DFT results

SrLa2Rh4As4 (Pmmm) was studied in r²SCAN, where its ε″ (interband, 3 eV) equals 10 and its ε″ (interband, 5 eV) equals 7.9. CoZrGe₃ (Cmmm) was studied in r²SCAN, where its ε″ (interband, 3 eV) equals 18 and its ε″ (interband, 5 eV) equals 15. Within r²SCAN, Ga₅Sr₃ (Cmcm) is found to have an ε″ (interband, 0.5 eV) of 29, an ε″ (interband, 0.75 eV) of 22, an ε″ (interband, 1 eV) of 19, an ε″ (interband, 1.25 eV) of 22, an ε″ (interband, 1.5 eV) of 23 and an ε″ (interband, 2 eV) of 25. Sn₂Ca₃N₂ (I4/mmm) was studied in r²SCAN, where its ε″ (interband, 3 eV) equals 9.6 and its ε″ (interband, 5 eV) equals 5.7. AuLaSrSi₃ (Fmmm) was studied in r²SCAN, where its ε″ (interband, 3 eV) equals 14 and its ε″ (interband, 5 eV) equals 7.9. Within r²SCAN, PdIrNi₂ (P4/mmm) is found to have an ε″ (interband, 0.5 eV) of 220, an ε″ (interband, 0.75 eV) of 143, an ε″ (interband, 1 eV) of 94, an ε″ (interband, 1.25 eV) of 63, an ε″ (interband, 1.5 eV) of 46 and an ε″ (interband, 2 eV) of 27. Within r²SCAN, Cu₂La₂Sr (P4/mbm) is found to have an ε″ (interband, 0.5 eV) of 81, an ε″ (interband, 0.75 eV) of 42, an ε″ (interband, 1 eV) of 35, an ε″ (interband, 1.25 eV) of 28, an ε″ (interband, 1.5 eV) of 24 and an ε″ (interband, 2 eV) of 13. Within r²SCAN+rVV10, Ag₂Cs₃Br₆ (I4/mmm) is found to have an ε″ (interband, 0.5 eV) of 0.32, an ε″ (interband, 0.75 eV) of 0.41, an ε″ (interband, 1 eV) of 0.63, an ε″ (interband, 1.25 eV) of 1.3, an ε″ (interband, 1.5 eV) of 0.65 and an ε″ (interband, 2 eV) of 0.90. SrLa2AlO (P4/mmm) was studied in r²SCAN+rVV10, where its ε″ (interband, 0.5 eV) equals 7.2, its ε″ (interband, 0.75 eV) equals 20, its ε″ (interband, 1 eV) equals 29, its ε″ (interband, 1.25 eV) equals 35, its ε″ (interband, 1.5 eV) equals 28 and its ε″ (interband, 2 eV) equals 16. Within r²SCAN, Ga₂AgCuY₂ (P3m1) is found to have an ε″ (interband, 3 eV) of 6.7 and an ε″ (interband, 5 eV) of 9.4. Pd6Au5Ga (Immm) was studied in r²SCAN, where its ε″ (interband, 0.5 eV) equals 26, its ε″ (interband, 0.75 eV) equals 31, its ε″ (interband, 1 eV) equals 34, its ε″ (interband, 1.25 eV) equals 31, its ε″ (interband, 1.5 eV) equals 30 and its ε″ (interband, 2 eV) equals 17. Ga₄In₃Pd₄ (Immm) was studied in r²SCAN, where its ε″ (interband, 0.5 eV) equals 92, its ε″ (interband, 0.75 eV) equals 53, its ε″ (interband, 1 eV) equals 40, its ε″ (interband, 1.25 eV) equals 30, its ε″ (interband, 1.5 eV) equals 28 and its ε″ (interband, 2 eV) equals 16.